Calculations on Sr-substituted polar orthorhombic ZrO2 with Sr on 6.25% of cation sites and 3.12% of the O sites vacant to compensate it ((111) film, ε_xx = ε_yy = 0%, single SQS cell (Zr30Sr2O62)) with r²SCAN (remark: not checked against measurements) yield an average low-frequency dielectric constant at constant strain of 26.6, an out-of-plane static relative permittivity of the film, strain-clamped of 28.0, an average high-frequency dielectric constant ε_∞ of 4.90, a static dielectric constant for E ∥ a (long axis), clamped cell of 23.2, a clamped static relative permittivity along b of 26.7 and an ε_c at fixed strain (static, polar axis) of 29.8.
With LAK, we obtain for orthorhombic Pd3P [Pnma] (DFT-r2SCAN optimised structure, c_0 < a_0 < b_0) a ballistic conductance per unit area across the (111) plane of 0.424 ×10¹⁵ S/m².
Calculations on the Co(CH2CHCH2)(CO)* fragmentation step giving Co(CO)* + CH2CHCH2* on a CoSi(100) slab with an Co/Si mixed termination with r2SCAN+rVV10//rev-vdW-DF2 (remark: the same calculation in rev-vdW-DF2 missed its lab check; the saddle has no imaginary mode on a rigid slab; the energy of spin polarization is rev-vdW-DF2's; may be too high, as its change with spin is borrowed; the slab's lower magnetic state isn't used) yield a forward activation barrier from the adsorbed reactant of 1.19 eV.
Calculations on the V_O-V_Si associate in alpha-quartz SiO2 [P3221] (μ_tot(q = +2) = 0 μB, μ_tot(q = +1) = 1 μB, q = +2 in a metastable atomic configuration) with HSE06 (remark: a lower electronic state was found; it has rearranged away from the named sites; one charge is never the lowest (negative U); an unsure charge correction; such energies were too low in their lab check) yield an E_em^vert (e⁻ capture, initial q = +2) of 2.63 eV and a vertical photoionization energy for hole emission from charge state +2 of 5.19 eV.
Calculations on hydrogen transfer from adsorbed Ta(NH)I4 to the N-terminated ε-TaN(10-11) surface to form adsorbed TaNI4 with r2SCAN+rVV10//rev-vdW-DF2 (remark: the same calculation in rev-vdW-DF2 missed its lab check; only an estimate, as no saddle converged; further bonds break past the saddle) yield a forward activation barrier from the adsorbed reactant of 0.83 eV.
With rev-vdW-DF2, we obtain for the reaction Mo((CH3)3CN)2Cl* → Mo((CH3)3CN)2* + Cl* on Mo(110) (remark: this method missed its lab check; the barrier may be too low, as DFT didn't follow the whole path) a forward activation barrier from the adsorbed reactant of 0.18 eV.
With PBEsol, we obtain for the band of the symmetric Ge-H stretch of GeH3 bonded to Si (one mode per cell) at the reacting site after the step GeH4(g) → GeH3* + H* (at the two atoms of one dimer (bare Si and bare Si)) on clean Si(001)-(2×1) surface (A_cell = 2.4 nm²) (remark: not checked against measurements; the product may have lower forms; rough, from few k-points) an IR band intensity per simulation cell (sum over both field directions parallel to the surface) of 68 km/mol.
Calculations on the reaction Hf(HCOO)2* + Cl* + HCOOH(g) → Hf(HCOO)3* + HCl(g) at a top Hf atom (originally bonded to 4 O and 3 Cl) on chlorine-terminated m-HfO2(-111) with a Cl surface density of 9.2 nm⁻² (A = 1.31 nm² per surface cell) with r2SCAN+rVV10 (remark: not checked against measurements; includes the strain of a crowded layer; may include a rearrangement of the surface) yield a reaction energy for uptake of the ligand of -0.26 eV.